DFT results

optB86b-vdW gives Cu2 Ge1 S6 Sb2 (I-42m) an average sound velocity vm of 2.02 km/s, a max. P-wave velocity VP over all directions of 3.82 km/s, a speed of the slowest acoustic mode in its slowest direction of 1.07 km/s, a polycrystalline acoustic impedance of 13.5 MRayl and a κ_min (Cahill, 300 K) of 0.46 W/mK. r2SCAN predicts that the Nb-V-Ga compound NbV₄Ga₃ (Im-3m) (remark: metallic, and in good metals electrons carry most of the heat) has an average sound velocity vm of 2.66 km/s, a max. P-wave velocity VP over all directions of 6.42 km/s, a speed of the slowest acoustic mode in its slowest direction of 1.22 km/s, a polycrystalline acoustic impedance of 37.3 MRayl and a κ_min (Cahill, 300 K) of 0.87 W/mK. r2SCAN gives Be1 Mg2 N6 Si3 (P1) an average sound velocity vm of 7.11 km/s, a max. P-wave velocity VP over all directions of 11.22 km/s, a speed of the slowest acoustic mode in its slowest direction of 6.08 km/s, a polycrystalline acoustic impedance of 34.8 MRayl and a κ_min (Cahill, 300 K) of 1.71 W/mK. r2SCAN predicts that bismuth hafnium tantalum oxide (BiHfTaO₆) (Pna2₁) has an average sound velocity vm of 3.11 km/s, a max. P-wave velocity VP over all directions of 5.21 km/s, a speed of the slowest acoustic mode in its slowest direction of 2.37 km/s, a polycrystalline acoustic impedance of 44.9 MRayl and a κ_min (Cahill, 300 K) of 0.94 W/mK. r2SCAN gives BeCN2 (P21/c) an average sound velocity vm of 6.29 km/s, a max. P-wave velocity VP over all directions of 16.22 km/s, a speed of the slowest acoustic mode in its slowest direction of 3.22 km/s, a polycrystalline acoustic impedance of 30.6 MRayl and a κ_min (Cahill, 300 K) of 1.88 W/mK. r2SCAN gives U4Co4GaAl (P4/m) (remark: metallic, and in good metals electrons carry most of the heat) an average sound velocity vm of 1.81 km/s, a max. P-wave velocity VP over all directions of 3.83 km/s, a speed of the slowest acoustic mode in its slowest direction of 1.07 km/s, a polycrystalline acoustic impedance of 44.0 MRayl and a κ_min (Cahill, 300 K) of 0.54 W/mK. r2SCAN gives lanthanum beryllium boride (La₇Be₃B₃₉) (R3) (remark: metallic, and in good metals electrons carry most of the heat) an average sound velocity vm of 5.59 km/s, a max. P-wave velocity VP over all directions of 10.00 km/s, a speed of the slowest acoustic mode in its slowest direction of 4.25 km/s, a polycrystalline acoustic impedance of 38.8 MRayl and a κ_min (Cahill, 300 K) of 1.55 W/mK. r2SCAN gives barium titanium tantalum oxide (Ba₄TiTa₃O₁₂) (P4/mmm) (remark: metallic, and in good metals electrons carry most of the heat) an average sound velocity vm of 3.98 km/s, a max. P-wave velocity VP over all directions of 6.64 km/s, a speed of the slowest acoustic mode in its slowest direction of 3.41 km/s, a polycrystalline acoustic impedance of 50.6 MRayl and a κ_min (Cahill, 300 K) of 1.11 W/mK.